Computed values

When monoclinic C$_{34}$H$_{24}$Se$_2$ in C2/c, no. 15 is calculated with r²SCAN+D3(BJ), the mean Se-site bond distance (CN = 2) is 1.898 angstrom.
We ran rev-vdW-DF2 on Se in C2/c and found that its mean Se-site bond distance (CN = 2) is 2.397 angstrom.
When monoclinic NaRbSe$_2$Zn in C2/c, no. 15 is calculated with hybrid DFT (HSE06), the mean Se-site bond distance (CN = 2) is 2.512 angstrom.
We ran DFT (r2SCAN) on monoclinic GaSe$_5$SrTa in C2/c, no. 15 and found that its mean Se-site bond distance (CN = 2) is 2.506 angstrom.
We ran DFT (r2SCAN) on SiSe2 in P21/c and found that its mean Se-site bond distance (CN = 2) is 2.292 angstrom.